Cu2BaGe2 in I4/mmm, No. 139 was studied in r2SCAN meta-GGA, where its elastic constant (C11) equals 141 GPa, its elastic constant (C12) equals 35.9 GPa, its elastic constant (C13) equals 50.1 GPa, its elastic constant (C33) equals 75.1 GPa, its elastic constant (C44) equals 43.4 GPa and its elastic constant (C66) equals 33.2 GPa.

Within r2SCAN meta-GGA, Ca2PtZn in P21/m is found to have an elastic constant (C46) of 0.4 GPa.

Within r2SCAN+rVV10, MgLa2SrN in P4/mmm, No. 123 is found to have an elastic constant (C11) of 92.1 GPa, an elastic constant (C12) of 49.9 GPa, an elastic constant (C13) of 27.1 GPa, an elastic constant (C33) of 69.4 GPa, an elastic constant (C44) of 31.4 GPa and an elastic constant (C66) of 32.0 GPa.

YNaP2S6 in P-1, No. 2 was studied in r2SCAN meta-GGA, where its elastic constant (C45) equals -0.4 GPa, its elastic constant (C46) equals 0.1 GPa and its elastic constant (C56) equals -2.9 GPa.

Within r2SCAN meta-GGA, Al3Ru2NiU3 in P-62m, No. 189 is found to have an elastic constant (C11) of 191 GPa, an elastic constant (C12) of 85.3 GPa, an elastic constant (C13) of 108 GPa, an elastic constant (C33) of 215 GPa and an elastic constant (C44) of 62.0 GPa.

Within r2SCAN+rVV10, GdBi3O4Cl4 in Pmm2 is found to have an elastic constant (C44) of 31.4 GPa, an elastic constant (C55) of 32.8 GPa and an elastic constant (C66) of 65.7 GPa.

Within r2SCAN+rVV10, Ba3TeSe2 in P-3m1 is found to have an elastic constant (C11) of 64.7 GPa, an elastic constant (C12) of 20.1 GPa, an elastic constant (C13) of 28.0 GPa, an elastic constant (C33) of 56.7 GPa, an elastic constant (C44) of 30.8 GPa and an elastic constant (C14) of 11.2 GPa.

Ga3AuLa in I4mm, No. 107 was studied in r2SCAN meta-GGA, where its elastic constant (C11) equals 131 GPa, its elastic constant (C12) equals 56.0 GPa, its elastic constant (C13) equals 74.3 GPa, its elastic constant (C33) equals 135 GPa, its elastic constant (C44) equals 48.6 GPa and its elastic constant (C66) equals 44.9 GPa.

BaAl2P4O14 in P-1, No. 2 was studied in r2SCAN meta-GGA, where its elastic constant (C44) equals 62.0 GPa, its elastic constant (C55) equals 51.5 GPa, its elastic constant (C66) equals 60.5 GPa, its elastic constant (C14) equals 0.0 GPa, its elastic constant (C15) equals 8.9 GPa and its elastic constant (C16) equals -1.6 GPa.

Within r2SCAN+rVV10, Bi3Rh in Pnma, No. 62 is found to have an elastic constant (C44) of 15.9 GPa, an elastic constant (C55) of 16.5 GPa and an elastic constant (C66) of 15.1 GPa.

Within r2SCAN+rVV10, C22H42 in P-1 is found to have an elastic constant (C11) of 15.1 GPa, an elastic constant (C12) of 6.5 GPa, an elastic constant (C13) of 7.2 GPa, an elastic constant (C22) of 22.6 GPa, an elastic constant (C23) of 8.9 GPa and an elastic constant (C33) of 19.8 GPa.

C12H22N2O2S2 in P-1, No. 2 was studied in r2SCAN+rVV10, where its elastic constant (C45) equals 0.6 GPa, its elastic constant (C46) equals 1.9 GPa and its elastic constant (C56) equals 1.1 GPa.